Task: estimate the HSE06 result for substitutional N on an O site with added H near the amorphous Al₂O₃/amorphous InGaZn₄O₇ interface (0.3 Å into the amorphous Al2O3 from interface 1) (remark: one site in one model; includes a wider rearrangement of the stack; an unsure charge correction; not checked against measurements).
Answer: energy to release H to an interstitial site 6.9 Å into amorphous InGaZn₄O₇, Fermi level at the VBM of amorphous InGaZn₄O₇ -1.02 eV